Calculated properties

compound  case  functional  remark  specific resistance added to the clean boundary's [fΩ m²]  specific resistance [fΩ m²]  mean electron reflection probability [%]  Landauer conductance per area [×10¹⁵ S/m²]
C at the Σ3 (110) twist grain boundary in bcc Mo  interstitial, 4.75 solute atoms per nm²  LAK + Landauer transport  the same calculation in r2SCAN missed its lab check on pure metals' clean boundaries; may not be converged  0.16  0.952  51.4  0.5402